Q: What does transition-state theory on optB88-vdW//r2SCAN+rVV10 give for tetrakis(dimethylamido)hafnium adsorbed on a full inhibitor layer of 1-hexene (bound by BuCHCH2 → C6H11* + ½ H2; 3.4 per nm²), less one molecule per cell, on clean W(110) (1.48 nm² periodic slab, gas held at 10 Pa) (remark: not checked against measurements; with estimated vibrations)?
A: The log10 of the equilibrium site occupancy (fraction of sites) by the intact molecule at 250 °C, neglecting reactions is -5.0.

Task: estimate the transition-state theory on rev-vdW-DF2//r2SCAN+rVV10 result for (cyclopentadienyl)tris(dimethylamido)hafnium adsorbed on Mo(110), with half a layer of O in threefold hollows (2×1) (1.12 nm² cell, gas at 10 Pa) (remark: not checked against measurements; crowded by its periodic images).
Answer: log10 of the equilibrium site occupancy (fraction of sites) by the intact molecule at 250 °C, neglecting reactions -6.5

Task: estimate the transition-state theory on rev-vdW-DF2//r2SCAN+rVV10 result for (cyclopentadienyl)trimethoxohafnium adsorbed on bare C54-TiSi2(001) (1.57 nm² cell, gas at 10 Pa) (remark: not checked against measurements; the slab has a lower form).
Answer: log10 of the equilibrium site occupancy (fraction of sites) by the intact molecule at 250 °C, neglecting reactions 0.0

Task: estimate the transition-state theory on r2SCAN+rVV10 result for tricarbonyl(trimethylenemethane)ruthenium adsorbed on a full inhibitor layer of (dimethylamino)trimethylsilane (bound by SiMe3(NMe2) + H* → SiC3H9* + C2H7N; 2.8 per nm²), less one molecule per cell, on hydroxylated wurtzite ZnO(0001), with 5.6 bridging OH per nm² (1.44 nm² cell, gas at 10 Pa) (remark: not checked against measurements; the polar slab has an unscreened field; with estimated vibrations).
Answer: log10 of the equilibrium site occupancy (fraction of sites) by the intact molecule at 250 °C, neglecting reactions -6.2

Task: estimate the transition-state theory on optB88-vdW//r2SCAN+rVV10 result for (cyclopentadienyl)tris(dimethylamido)hafnium adsorbed on a full inhibitor layer of (dimethylamino)dimethyl(octyl)silane (bound by SiMe2(nOct)(NMe2) → SiC12H28N* + ½ H2; 1.3 per nm²) on clean Cu(111) (1.48 nm² periodic slab, gas held at 10 Pa) (remark: not checked against measurements; with estimated vibrations).
Answer: log10 of the equilibrium site occupancy (fraction of sites) by the intact molecule at 250 °C, neglecting reactions -6.5

Task: estimate the transition-state theory on HSE06-D3(BJ)//r2SCAN+rVV10 result for MoO2Cl2 adsorbed on a full inhibitor layer of butylphosphonic acid (bound by BuPO3H2 + OH* → PC4H10O3* + H2O; 1.4 per nm²), less one molecule per cell, on amorphous WO₃ with 4.1 OH/nm² (model of the native oxide on W) (1.46 nm² periodic slab, gas held at 10 Pa) (remark: not checked against measurements; one patch of a glass that a learned potential made; with estimated vibrations).
Answer: log10 of the equilibrium site occupancy (fraction of sites) by the intact molecule at 400 °C, neglecting reactions -6.9

Task: estimate the transition-state theory on r2SCAN+rVV10 result for HfCl4 adsorbed on a full inhibitor layer of butanethiol (bound by BuSH + NH2* → C4H9S* + NH3; 3.8 per nm²) on aminated monoclinic HfO₂(001) with 3.8 × 10¹⁴ cm⁻² bridging NH₂ and 3.8 × 10¹⁴ cm⁻² bridging OH (1.06 nm² periodic slab, gas held at 10 Pa) (remark: not checked against measurements; the slab has a lower form; with estimated vibrations).
Answer: log10 of the equilibrium site occupancy (fraction of sites) by the intact molecule at 250 °C, neglecting reactions -10.1

Task: estimate the transition-state theory on ωB97M-V//r2SCAN+rVV10 result for bis(cyclopentadienyl)nickel adsorbed on amorphous SiO₂ with 4.1 OH/nm² (1.45 nm² periodic slab, gas held at 10 Pa) (remark: not checked against measurements; one patch of a glass that a learned potential made; the slab has a lower form).
Answer: log10 of the equilibrium site occupancy (fraction of sites) by the intact molecule at 250 °C, neglecting reactions -4.7

Q: What does transition-state theory on optB88-vdW//r2SCAN+rVV10 give for HfCl4 adsorbed on a full inhibitor layer of pinacolborane (bound by HBpin + H* → BC6H12O2* + H2; 1.7 per nm²) on amorphous Si3N4 with 4.3 NH2 and 4.3 NH per nm² (1.16 nm² cell, gas at 10 Pa) (remark: not checked against measurements; one patch of a glass that a learned potential made; the slab has a lower form; with estimated vibrations)?
A: The log10 of the equilibrium site occupancy (fraction of sites) by the intact molecule at 250 °C, neglecting reactions is 0.0.

Q: What does transition-state theory on rev-vdW-DF2//r2SCAN+rVV10 give for MoCl5 adsorbed on bare CoSi₂(111) slab with a Si-Co-Si top trilayer (1.10 nm² periodic slab, gas held at 10 Pa) (remark: not checked against measurements; a lower, reacted state exists)?
A: The log10 of the equilibrium site occupancy (fraction of sites) by the intact molecule at 250 °C, neglecting reactions is 0.0.

Task: estimate the transition-state theory on rev-vdW-DF2//r2SCAN+rVV10 result for Si2Cl6 adsorbed on a full inhibitor layer of aniline (bound by aniline → C6H6N* + ½ H2; 4.5 per nm²), less one molecule per cell, on bare TiN(100) (1.78 nm² cell, gas at 10 Pa) (remark: not checked against measurements; it binds more strongly between the inhibitors; rates may be too high at low temperature; with estimated vibrations).
Answer: log10 of the equilibrium site occupancy (fraction of sites) by the intact molecule at 400 °C, neglecting reactions -10.2

Task: estimate the transition-state theory on rev-vdW-DF2//r2SCAN+rVV10 result for tetrakis(dimethylamido)hafnium adsorbed on a full inhibitor layer of butanal (bound by butanal → C4H7O* + ½ H2; 6.1 per nm²) on clean Co(0001) (1.47 nm² periodic slab, gas held at 10 Pa) (remark: not checked against measurements; with estimated vibrations).
Answer: log10 of the equilibrium site occupancy (fraction of sites) by the intact molecule at 250 °C, neglecting reactions -11.2

Q: What does transition-state theory on rev-vdW-DF2//r2SCAN+rVV10 give for HfCl4 adsorbed on a full inhibitor layer of aniline (bound by aniline → C6H6N* + ½ H2; 4.0 per nm²) on ruthenium (0001) surface with an ordered (2×2) oxygen adlayer in hcp hollows at 1/4 monolayer coverage (1.76 nm² periodic slab, gas held at 10 Pa) (remark: not checked against measurements; with estimated vibrations)?
A: The log10 of the equilibrium site occupancy (fraction of sites) by the intact molecule at 250 °C, neglecting reactions is -10.4.

Task: estimate the transition-state theory on rev-vdW-DF2//r2SCAN+rVV10 result for tetrakis(dimethylamido)hafnium adsorbed on a full inhibitor layer of ethanol (bound by EtOH → C2H5O* + ½ H2; 7.8 per nm²), less one molecule per cell, on bare TaN(100) (cubic, distorted) (1.54 nm² periodic slab, gas held at 10 Pa) (remark: not checked against measurements; its electronic state is in doubt; the ideal slab's distortion is peculiar to this cell; with estimated vibrations).
Answer: log10 of the equilibrium site occupancy (fraction of sites) by the intact molecule at 250 °C, neglecting reactions -10.5

Task: estimate the transition-state theory on optB88-vdW//r2SCAN+rVV10 result for HfCl4 adsorbed on a full inhibitor layer of pyridine (bound by pyridine → C5H4N* + ½ H2; 4.2 per nm²) on clean Pt(111) (1.67 nm² periodic slab, gas held at 10 Pa) (remark: not checked against measurements; with estimated vibrations).
Answer: log10 of the equilibrium site occupancy (fraction of sites) by the intact molecule at 250 °C, neglecting reactions -7.8

Q: What does transition-state theory on optB88-vdW//r2SCAN+rVV10 give for tricarbonyl(trimethylenemethane)ruthenium adsorbed on a full inhibitor layer of pyridine (bound by pyridine → pyridine*; 1.9 per nm²), less one molecule per cell, on native-oxide model for ruthenium consisting of a disordered RuO₂ layer on Ru(0001) with 3.8 OH per square nanometre (1.57 nm² periodic slab, gas held at 10 Pa) (remark: not checked against measurements; its electronic state is in doubt; one patch of a glass that a learned potential made; with estimated vibrations)?
A: The log10 of the equilibrium site occupancy (fraction of sites) by the intact molecule at 250 °C, neglecting reactions is -2.7.

Task: estimate the transition-state theory on rev-vdW-DF2//r2SCAN+rVV10 result for MoCl5 adsorbed on a full inhibitor layer of pyridine (bound by pyridine → C5H4N* + H*; 2.0 per nm²), less one molecule per cell, on model native oxide of Mo: a-MoO₃, 4.1 OH nm⁻² (1.46 nm² periodic slab, gas held at 10 Pa) (remark: not checked against measurements; its electronic state is in doubt; one patch of a glass that a learned potential made; with estimated vibrations).
Answer: log10 of the equilibrium site occupancy (fraction of sites) by the intact molecule at 400 °C, neglecting reactions -2.2

Task: estimate the transition-state theory on HSE06-D3(BJ)//r2SCAN+rVV10 result for H2 adsorbed on amorphous TiO2 with 4.1 OH per nm², carrying the product of O-H* + Mo(MeCp)(CO)2(NO) → O-Mo(CO)2(NO)* + MeCpH (1.46 nm² cell, gas at 10 Pa) (remark: not checked against measurements; one patch of a glass that a learned potential made; with estimated vibrations).
Answer: log10 of the equilibrium site occupancy (fraction of sites) by the intact molecule at 250 °C, neglecting reactions -8.6

Q: What does transition-state theory on HSE06-D3(BJ)//r2SCAN+rVV10 give for H2 adsorbed on AlN(0001), with NH2 on three in four of the top Al atoms and NH3 on the rest, carrying the product of N-H* + Ru(dmpd)2 → N-Ru(dmpd)* + Hdmpd (1.00 nm² periodic slab, gas held at 10 Pa) (remark: not checked against measurements; the polar slab has an unscreened field; the precursor's own reaction is doubtful; the reference surface relaxed to a lower form)?
A: The log10 of the equilibrium site occupancy (fraction of sites) by the intact molecule at 250 °C, neglecting reactions is -6.6.

Task: estimate the transition-state theory on ωB97M-V//r2SCAN+rVV10 result for tetrakis(dimethylamido)hafnium adsorbed on a full inhibitor layer of (dimethylamino)trimethylsilane (bound by SiMe3(NMe2) + H* → SiC3H9* + C2H7N; 2.5 per nm²), less one molecule per cell, on NH₂/OH/NH-terminated amorphous Si₂N₂O (1.7, 3.4 and 3.4 groups/nm², respectively) (1.18 nm² periodic slab, gas held at 10 Pa) (remark: not checked against measurements; one patch of a glass that a learned potential made; the slab has a lower form; with estimated vibrations).
Answer: log10 of the equilibrium site occupancy (fraction of sites) by the intact molecule at 250 °C, neglecting reactions -7.1

Task: estimate the transition-state theory on r2SCAN+rVV10 result for tricarbonyl(trimethylenemethane)ruthenium adsorbed on a full inhibitor layer of ethanol (bound by EtOH + OH* → C2H5O* + H2O; 4.5 per nm²) on hydroxylated (1̄11) surface of monoclinic ZrO₂, with 4.5 bridging OH groups per nm² (1.33 nm² periodic slab, gas held at 10 Pa) (remark: not checked against measurements; with estimated vibrations).
Answer: log10 of the equilibrium site occupancy (fraction of sites) by the intact molecule at 250 °C, neglecting reactions -8.9

Task: estimate the transition-state theory on ωB97M-V//r2SCAN+rVV10 result for (cyclopentadienyl)tris(dimethylamido)hafnium adsorbed on Si(110):H with one Si–H bond per top-layer atom (1.25 nm² periodic slab, gas held at 10 Pa) (remark: not checked against measurements).
Answer: log10 of the equilibrium site occupancy (fraction of sites) by the intact molecule at 250 °C, neglecting reactions -8.8

Task: estimate the transition-state theory on optB88-vdW//r2SCAN+rVV10 result for tricarbonyl(trimethylenemethane)ruthenium adsorbed on a full inhibitor layer of butanethiol (bound by BuSH → C4H9S* + H*; 2.5 per nm²), less one molecule per cell, on bare TiC(100) (1.21 nm² cell, gas at 10 Pa) (remark: not checked against measurements; with estimated vibrations).
Answer: log10 of the equilibrium site occupancy (fraction of sites) by the intact molecule at 250 °C, neglecting reactions -1.8

Q: What does transition-state theory on rev-vdW-DF2//r2SCAN+rVV10 give for MoO2Cl2 adsorbed on a full inhibitor layer of butanethiol (bound by BuSH + OH* → C4H9S* + H2O; 5.7 per nm²), less one molecule per cell, on wz-CoO(0001) with 5.7 bridging OH nm⁻², as a model of the native oxide on cobalt (1.40 nm² periodic slab, gas held at 10 Pa) (remark: not checked against measurements; it binds more strongly between the inhibitors; rates may be too high at low temperature; this method nearly closes the oxide's gap; with estimated vibrations)?
A: The log10 of the equilibrium site occupancy (fraction of sites) by the intact molecule at 400 °C, neglecting reactions is -9.8.